First-principles data

At the MACE-MPA-0 (machine-learned potential) level, VSbO5 (Amm2) (strained +4.5% in shear between [001] and [010]) shows an E(ε) − E(0) of 0.779 meV atom⁻¹ and a shear stress σ_s of 0.380 GPa.
According to DFT-PBE, LiKHI (P4mm) ((100) biaxial strain, ε = +3%) has an E(ε) − E(0) of 5.077 meV atom⁻¹ and a mean in-plane stress σ_∥ (positive = tensile) of 0.960 GPa.
At the GFN1-xTB (tight binding) level, Ni3CoGeSi3 (Pm) (strained +6.75% in shear between [100] and [010]) (remark: doubtful: it relaxed to a cell whose proportions differ from the given one's by over 8%) shows an E(ε) − E(0) of 10.66 meV atom⁻¹ and a shear stress σ_s of 3.756 GPa.
According to SevenNet-l3i5 (machine-learned potential), HfZrO4 (I41/a) (+0.5% uniaxial strain along [001]) has an E(ε) − E(0) of 0.210 meV atom⁻¹ and a uniaxial stress (+ tensile, − compressive) of 1.153 GPa.
According to DFT-PBEsol, MoW3O12 (P4/mmm) (uniaxial strain ∥ [001]: -3%) has an E(ε) − E(0) of 27.33 meV atom⁻¹ and a uniaxial stress (+ tensile, − compressive) of -21.84 GPa.
At the PET-OMat-S (machine-learned potential) level, GeSiN2O (Cm) ((001) biaxial strain, ε = +3%) shows an E(ε) − E(0) of 20.31 meV atom⁻¹ and a mean in-plane stress σ_∥ (positive = tensile) of 8.164 GPa.
At the MACE-MPA-0 (machine-learned potential) level, Zn3SSeTe (P3m1) (-1.5% biaxial strain in (0001), no Poisson relaxation) shows an E(ε) − E(0) of 4.200 meV atom⁻¹ and a mean in-plane stress σ_∥ (positive = tensile) of -1.899 GPa.
According to DFT (LDA), rock-salt SnSb (uniaxial strain ∥ [111]: +1%) has an E(ε) − E(0) of 0.366 meV atom⁻¹ and a uniaxial stress (+ tensile, − compressive) of 0.405 GPa.
According to PET-MAD-S 1.6 (machine-learned potential), TiTaRu2 (P4/mmm) (-1% biaxial strain in the (110) plane) has an E(ε) − E(0) of 3.000 meV atom⁻¹ and a mean in-plane stress σ_∥ (positive = tensile) of -3.146 GPa.
At the PET-OMAD-S+D3(BJ) (machine-learned potential) level, Ti2SrPbO6 (P4mm) (uniaxial strain ∥ [110]: -1.5%) shows an E(ε) − E(0) of 2.111 meV atom⁻¹ and a uniaxial stress (+ tensile, − compressive) of -3.899 GPa.
At the MACE-MPA-0+D3(BJ) (machine-learned potential) level, CdAl2SnO6 (P-3m1) (+1.5% biaxial strain in the (0001) plane) shows an E(ε) − E(0) of 1.730 meV atom⁻¹ and a mean in-plane stress σ_∥ (positive = tensile) of 1.312 GPa.
At the DFT-PBE level, zinc-blende GaSb (+3% biaxial strain in (001), no Poisson relaxation) shows an E(ε) − E(0) of 15.88 meV atom⁻¹ and a mean in-plane stress σ_∥ (positive = tensile) of 2.619 GPa.